Simulation summary

crystal, system, functional, remark, bulk modulus (Voigt–Reuss–Hill average) [GPa], "isotropic aggregate shear modulus, (G_V + G_R)/2 [GPa]"
Gd-doped monoclinic ZrO2 (P21/c) with Gd on 12.5% of cation sites and charge-compensating vacancies on 3.12% of O sites, "zero external stress, random alloy modelled by one Zr28Gd4O62 SQS", r2SCAN+rVV10, not checked against measurements, 177, 84
"Zn/Mo co-substituted Pca2₁ ZrO2 (Zn on 3.12% of cation sites, Mo on 3.12% of cation sites)", "zero external stress, random alloy modelled by one Zr30ZnMoO64 SQS", PBEsol, not checked against measurements, 190, 95
tetragonal P42/nmc ZrO2 co-doped with Sc on 3.12% of cation sites and Cl on 1.56% of anion sites, "zero external stress, random alloy modelled by one Zr31ScO63Cl SQS", r2SCAN+rVV10, not checked against measurements, 180, 54
polar orthorhombic (Pca21) ZrO2 with Mn on 6.25% of the cation sites and compensating vacancies on 3.12% of the O sites, "stress-free, one quasi-random Zr30Mn2O62 cell", PBEsol, not checked against measurements, 192, 89
charge-compensated La/Ce co-doped polar orthorhombic ZrO2 (Pca2_1) with La on 12.5% and Ce on 6.25% of cation sites and vacancies on 3.12% of O sites, "zero external stress, random alloy modelled by one Zr26La4Ce2O62 SQS", HSE06, not checked against measurements; the polar phase is strongly distorted, 188, 83
polar orthorhombic (Pca21) HfO2 with La on 12.5% of the cation sites and W on 6.25% of the cation sites, "stress-free, one quasi-random Hf26La4W2O64 cell", LDA, not checked against measurements, 201, 91
"ZrO2 (polar orthorhombic, No. 29) doped with Al on 6.25% of cation sites and F on 3.12% of anion sites", "zero external stress, random alloy modelled by one Zr30Al2O62F2 SQS", LDA, not checked against measurements, 210, 93
polar orthorhombic (Pca21) HfO2 with Si on 3.12% of the cation sites and uncompensated vacancies on 1.56% of the O sites, "stress-free, one quasi-random Hf31SiO63 cell", LDA, not checked against measurements, 232, 114
polar orthorhombic (Pca21) Hf0.5Zr0.5O2 with Tb on 12.5% of the cation sites and compensating vacancies on 3.12% of the O sites, "stress-free, one quasi-random Hf14Zr14Tb4O62 cell", PBEsol, not checked against measurements, 201, 85
polar o-HfO2 with 3.12% of the cations replaced by Mn and 1.56% of the O sites left vacant as compensation, "zero external stress, random alloy modelled by one Hf31MnO63 SQS", r2SCAN+rVV10, not checked against measurements, 222, 113
Ti-doped polar orthorhombic Hf0.5Zr0.5O2 (Pca2₁) with Ti on 3.12% of cation sites, "zero external stress, random alloy modelled by one Zr16Hf15TiO64 SQS", r2SCAN+rVV10, not checked against measurements, 210, 113
"Al-doped ferroelectric HfO2 (Pca21, 6.25% cation substitution, 1.56% of O sites vacant for charge compensation) with dopants filling adjacent (001) cation planes one after another", "no applied stress or strain, modeled with a Hf30Al2O63 cell", r²SCAN, not checked against measurements, 193, 100